Within optB88-vdW on rev-vdW-DF2 geometries, an ordered monolayer of the amine C4H11N (R-NH2 → RNH2*, R = butyl) on bare TiN(100) (3.74 molecules per nm², 1 per cell) (remark: not checked against measurements; noisy by about 0.05 eV) is found to have a work function of the uncoated surface of 3.20 eV.
An O atom (bonded to 1 In and 2 Ga at 1.85 to 2.16 Å) in amorphous In-Ga-Zn oxide (In:Ga:Zn = 1:2:1) (defect-free, quenched sample 7) was studied in LAK on r²SCAN geometries (remark: such values missed their lab check; a learned potential made the glass), where its quadrupole coupling C_Q of ¹⁷O equals 5.38 MHz.
Within r²SCAN, a pair made of B on the Al site and Si on the Al site in aluminum nitride (charge -1, C1 symmetry, local vibrational mode: the 2nd highest of 4, mainly a stretch of N-B, in a phonon gap) is found to have a share of the mode's kinetic energy (on the defect's B) of 0.09, a share of the mode's kinetic energy (on an Al 2.21 Å from the defect's B) of 0.07, a share of the mode's kinetic energy (on an N 1.67 Å from the defect's B, the higher in share of 2 such) of 0.06, a share of the mode's kinetic energy (on an N 1.68 Å from the defect's B) of 0.06, a share of the mode's kinetic energy (on an N 1.79 Å from the defect's Si) of 0.05 and a share of the mode's kinetic energy (on an N 1.67 Å from the defect's B, the lower in share of 2 such) of 0.04.
Within RPBE on r²SCAN+rVV10 geometries, one Pt atom on free-standing pristine monolayer 1H-WSe2, at 4% biaxial tension (remark: the same calculation in r2SCAN+rVV10 missed its lab check) is found to have a binding energy (at its deepest site, against the free atom, positive if bound) of 1.82 eV.
Within rev-vdW-DF2, Al(CH3CH(CH2)CH3)3Cl* on D0₂₃-ZrAl3(110) (Al-terminated) is found to have a net Bader charge on the adsorbate of -0.97 e, a work function change on adsorption (one adsorbate per 2.45 nm²) of 0.11 eV and a highest harmonic wavenumber of the adsorbate of 3008 cm-1.
Within harmonic transition-state theory on optB88-vdW//rev-vdW-DF2, the reaction Ni(dmap)2* → Ni(dmap)* + dmap* on Ni/Si-terminated NiSi(010) (axes b < a < c) (dmap: 1-dimethylamino-2-propoxide) (remark: the same calculation in rev-vdW-DF2 missed its lab check on barriers) is found to have a log10 of the forward rate constant in s⁻¹ (200 °C) of 12.0, a log10 of the forward rate constant in s⁻¹ (300 °C) of 12.1, a log10 of the forward rate constant in s⁻¹ (400 °C) of 12.1, a log10 of the backward rate constant in s⁻¹ (300 °C, per site at unit coverages) of -4.1 and a log10 of the reaction probability per collision from the gas (300 °C) of 0.0.
Within r²SCAN on r²SCAN+rVV10 geometries, a self-standing TiO2(001) film of 6 cationic layers derived from the bulk brookite structure (indexed using lattice constants 9.2 × 5.4 × 5.1 Å, O-to-N exchange, 1 × (3 O out, 2 N in) per face per lateral cell of 50 Å²) (remark: not checked against measurements) is found to have a surface energy (mean of both faces, relative to the crystal and free NH3 and H2O at 0 K) of 2.57 J/m2, an energy change from the bare film (per 3 O replaced by 2 N, taking up NH3 and giving off H2O, negative if favorable) of 4.438 eV and a magnitude of the difference between its faces' vacuum levels of 0.00 eV.
Within harmonic transition-state theory on rev-vdW-DF2, Si3H8* → SiH3SiH2SiH2* + H* on Cl-precovered, Si-terminated tetragonal MoSi2(112) (8.1 Cl/nm²) (in-plane cell area 1.24 nm²) (remark: this method missed its lab check on clean surfaces' barriers; the surface itself rearranges; the layer has a lower arrangement that the search missed; the layer rearranges into a higher form than its reference, and a lower one may exist; may include a further rebuilding of the surface) is found to have a log10 of the forward rate constant in s⁻¹ (200 °C) of -4.0, a log10 of the forward rate constant in s⁻¹ (300 °C) of -1.2 and a log10 of the forward rate constant in s⁻¹ (400 °C) of 0.8.
An H atom (no metal; nearest O at 2.08 and 2.44 Å) with the most spin in its sphere at interstitial H (charge 0; as unbonded H; nearest metals Zn at 2.4 Å, Ga at 2.6 Å, Ga at 2.7 Å, Ga at 2.7 Å and Ga at 2.8 Å) in amorphous Ga-Zn-O with Ga:Zn = 5:1 was studied in LAK on r²SCAN geometries (remark: a learned potential made the glass; this form is never the stable one in HSE06), where its isotropic ¹H hyperfine coupling equals 1260 MHz, its principal ¹H hyperfine value (smallest in size) equals 1255 MHz, its principal ¹H hyperfine value (middle in size) equals 1262 MHz and its principal ¹H hyperfine value (largest in size) equals 1263 MHz.
An S atom (bonded to H and C, and to Zn of the surface) of intact adsorbed EtSH on bare zinc-blende ZnS(110) (coverage 0.82 × 10¹⁴ cm⁻²) was studied in r²SCAN ΔSCF on r²SCAN+rVV10 geometries (remark: its lab check passed, but had no case like this), where its core-level S 2p3/2 binding energy (from the vacuum level of the adsorbate-free surface, calibrated to one measured line) equals 169.15 eV, its core-level S 2p3/2 binding-energy shift (relative to the substrate's own line) equals 2.06 eV, its initial-state part of the S 2p3/2 shift (relative to the substrate's own line) equals 1.04 eV and its final-state (screening) part of the S 2p3/2 shift (relative to the substrate's own line) equals 1.02 eV.
The ligand transfer F* + SiBr4 → Br* + SiFBr3, which hands Br to a top Al atom (originally bonded to 4 F and 2 O) on glassy AlOF (surface area of 1.39 nm² per cell) was studied in rev-vdW-DF2//r²SCAN+rVV10 (remark: not checked against measurements; includes a rearrangement after desorption; one site of one small amorphous model; the starting site has a lower form), where its desorption energy of the gaseous product equals -0.31 eV.
The band of the antisymmetric C-H stretch of CH3 bonded to Si (6 modes per cell) at the reacting site after the step SiMe3(NMe2) → SiMe3* + NMe2* on bare Cu(100) (1.0 nm² cell) was studied in GGA-PBEsol (remark: not checked against measurements; the product may have lower forms), where its infrared intensity (per cell, field normal to the surface) equals 13 km/mol.
Within harmonic transition-state theory on optB88-vdW//rev-vdW-DF2, CH3CH2I* → CH3CHI* + H* on Rh(111) with 2.5 Me-amd per nm² (1.57 nm² cell, Me-amd: N,N'-dimethylacetamidinate) (remark: the same calculation in rev-vdW-DF2 missed its lab check on clean surfaces' barriers; the barrier may be too high, as the path starts above the reactants' lowest state; any barrier to entering the layer is left out) is found to have a log10 of the reaction probability per collision from the gas (300 °C, if the layer doesn't block it) of -5.1.
Within r²SCAN, an O atom (of a hydroxyl; neighbours Zn at 2.07 Å (which has 4 O), Zn at 2.09 Å (4 O), Zn at 2.20 Å (4 O); H at 0.976 Å; 0.98 Å from the defect) at interstitial H (charge -1; as a hydroxyl; nearest metals Zn at 2.5 Å, Zn at 2.6 Å, Zn at 2.6 Å, In at 2.7 Å and In at 2.7 Å) in amorphous In-Zn oxide (In:Zn = 1:2) (remark: such values missed their lab check; a learned potential made the glass; it may ionize in a larger cell; metals trap two of the electrons, and in HSE06 such forms are almost never as stable as charge +1; includes a lasting rearrangement of the glass) is found to have a quadrupole coupling C_Q of ¹⁷O of -5.89 MHz and a field-gradient asymmetry η of 0.26.
Within ωB97M-V/SMD//B3LYP-D4 with 12 explicit outer waters, aqueous [Pd(SO4)(OH)(H2O)2]⁻ (square planar, singlet, ligand bound by 1 sulfuryl O; ligand, in any protonation state: sulfate) is found to have a total intrinsic atomic orbital charge on the outer waters of -0.20 e.
Al-for-Ru substitution at the CSL interface of RuAl(110) and 3C-SiC(111) (Si-terminated) (antisite coverage of 1 per 1.64 nm², lattice matching 13:20 (surface cells), θ = 16.1°, ε(SiC) = 0.8%, -1.3%) was studied in RPBE (remark: not checked against measurements; an idealized interface, with no sites tried inside the SiC), where its segregation energy from a substitutional site in bulk RuAl (negative if bound) (most stable site) equals -0.37 eV.
an O dangling bond (backed by one Hf) with added H near the interface of amorphous HfO2 on monolayer MoS2 (d_int = 2.0 Å (in a-HfO2, from interface #1)) was studied in HSE06+D3(BJ) (remark: one site in one model; a lower structure may be missing; not checked against measurements), where its binding energy (positive if bound) relative to interstitial H 5.4 Å into the amorphous HfO2 (Fermi level at the VBM of monolayer MoS2) equals -0.55 eV, its binding energy (positive if bound) relative to interstitial H 5.4 Å into the amorphous HfO2 (Fermi level at mid-gap of monolayer MoS2) equals 1.22 eV and its binding energy (positive if bound) relative to interstitial H 5.4 Å into the amorphous HfO2 (Fermi level at the CBM of monolayer MoS2) equals 1.22 eV.
The recoil ejection of Hf from the surface of fluorinated monoclinic HfO2(001), with 7.6 bridging F per nm² (kick 25° from the outward normal at a random open azimuth to the Hf atom, which has 4 Hf-O and 2 Hf-F bonds to the surface and lies 1.13 Å below the highest atom, 1.06 nm² cell at 0 K, one trajectory after a recoil of 30.67 eV, the departing fragment being the kicked atoms with any ligands that hung on them, less any that have broken away) was studied in r²SCAN molecular dynamics (remark: may be off, as the trajectory didn't conserve energy well), where its magnetic moment within the departing fragment's atomic spheres (at 10.81 fs) equals 0.00 μB, its magnetic moment within the departing fragment's atomic spheres (at 20.74 fs) equals 0.00 μB, its magnetic moment within the departing fragment's atomic spheres (at 31.24 fs) equals 0.00 μB, its magnetic moment within the departing fragment's atomic spheres (at 42.74 fs) equals 0.00 μB, its magnetic moment within the departing fragment's atomic spheres (at 57.71 fs) equals 0.00 μB and its magnetic moment within the departing fragment's atomic spheres (at 72.68 fs) equals 0.00 μB.
The recoil ejection of Pd from the surface of pristine Pd(100) (E_recoil = 5.426 eV, directed along the outward normal, on the topmost Pd (8 Pd–Pd bonds to the slab), A_cell = 1.21 nm², T = 0 K, single run) was studied in r²SCAN molecular dynamics, where its kinetic energy of the Pd along the normal (at 172.54 fs) equals 0.72 eV and its kinetic energy of the Pd along the normal (at 220.54 fs) equals 0.49 eV.
Within r²SCAN ΔSCF on HSE06 geometries, an O atom (bonded to 1 Si at 1.64 Å and 2 Zr at 2.08 to 2.75 Å; 3.5 Å from the defect's centre; 0.9 Å into the amorphous SiO2 from the interface) at interstitial H (charge +1; 2.0 Å into the amorphous SiO2 from the interface) in a stack of amorphous ZrO2 on amorphous SiO2 (remark: atoms' shifts narrowly missed their lab check; one small model of the interface; includes this model's interface dipole) is found to have a core-level O 1s binding-energy shift (relative to the mean line inside the amorphous ZrO2 without the defect) of 0.99 eV.
C on O's site next to Ge on Zr's site in monoclinic ZrO2 (P21/c) (charge +4, at a 3-fold site of O, C1 symmetry, local vibrational mode: the highest of 3, mainly a stretch of O-C) was studied in r²SCAN (remark: its lab check passed, but had no case like this), where its isotope shift of the harmonic wavenumber (¹³C in place of ¹²C at the defect's C) equals -38.4 cm-1 and its isotope shift of the harmonic wavenumber (¹⁸O in place of ¹⁶O at an O 1.26 Å from the defect's C) equals -28.8 cm-1.
Within HSE06-D3(BJ)//r²SCAN+rVV10, the reaction SnH3* + H* → SnH2* + H2(g) (elimination from an adsorbed fragment; the group's H leaves with the other site's H) at the two atoms of one dimer (Si-SnH3 and Si-H) on 2×1-reconstructed Si(001) with all other surface sites terminated by H (in-plane supercell area of 2.36 nm²) (remark: not checked against measurements; a state may be no true minimum; the path's product lies well above the lowest) is found to have a reaction energy (to the adsorbed products, before desorption) of 2.01 eV and a desorption energy of the gaseous product of 0.05 eV.
Zn0.67Mg0.33O in the flat-layer P6_3/mmc-type hexagonal structure (planarity imposed), cation sites 12.5% occupied by La and 6.25% vacant for charge neutrality (unstressed, disorder represented by a single Zn23Mg16La6O48 quasirandom cell) was studied in r²SCAN+rVV10, where its volume per cation site equals 23.89 Å³ and its c/a ratio equals 1.287.
Within LAK on r²SCAN geometries, an In atom (bonded to 5 O; 3.21 Å from the defect) at an O vacancy (charge 0; the missing O was bonded to 1 In and 2 Ga; nearest metals In at 1.5 Å, Ga at 1.9 Å, In at 3.2 Å, Ga at 3.2 Å and Ga at 3.4 Å) in amorphous In-Ga-O with In:Ga = 2:1 (remark: such values missed their lab check, which had only other elements; a learned potential made the glass; includes a lasting rearrangement of the glass) is found to have a quadrupole coupling C_Q of ¹¹⁵In of -203 MHz.